First-principles data

When Ta2WCN2 (Pm, No. 6) (using the Ta2NbCN2 cell parameters) is calculated with HSE06, the calculated E_gap is 0.0 eV.
When AlSBr (P3m1, No. 156) is calculated with rev-vdW-DF2, the calculated E_gap is 2.9 eV.
When La2InFeO6 (R-3, No. 148) (using the La2GaFeO6 cell parameters) is calculated with optB88-vdW+SOC, the calculated E_gap is 0.0 eV.
When V2InN (P63/mmc) is calculated with OFR2, the calculated E_gap is 0.0 eV.
In experiments on AgGaO2 (R-3m), the band gap is 2.38 eV (α, delafossite). When α-silver gallium oxide (R-3m, No. 166) is calculated with HSE06, the calculated E_gap is 2.0 eV.
We ran r2SCAN on Hf2RuCu (Fm-3m) (+1.6% uniaxial strain along [110], other dimensions held) and found that its calculated E_gap is 0.0 eV.
When SnBi2S2Te2 (R3m, No. 160) is calculated with sX-LDA (remark: doubtful: the gap is so narrow that the bands may be crossed or inverted), the calculated E_gap is 0.1 eV.
When Hg3SSe2 (P3m1, No. 156) (-2.4% [11-20] uniaxial strain) is calculated with PBE0 (remark: doubtful: the k-mesh, or the interpolation on it, may be too coarse), the calculated E_gap is 0.4 eV.
We ran HSE06 on ordered CdSe0.125Te0.875 (P-42m, No. 111) (using the Hg8SeTe7 cell parameters) and found that its calculated E_gap is 1.5 eV.
We ran GW (G0W0 from r²SCAN) on PbHg4Te5 (Imm2, No. 44) and found that its calculated E_gap is 1.0 eV.
We ran LAK on Ca2AuCuP2 (P-6m2, No. 187) (+1% biaxial strain parallel to (10-10)) and found that its calculated E_gap is 0.0 eV.
We ran r²SCAN+rVV10 on ordered InSbS1.5Te1.5 (R-3m, No. 166) (using the Bi2Sb2S3Te3 cell parameters) and found that its calculated E_gap is 0.0 eV.